We ran DFT-PBEsol on the (100) surface of ErPd2Si2 (space group I4/mmm) (4.1 Å film) and found that its specific surface energy is 1.54 J/m^2.
When the (110) surface of Pt2AuZn3 (space group P4/mmm) (6.0 Å thick film) is calculated with DFT-r2SCAN, the specific surface energy is 1.47 J/m^2.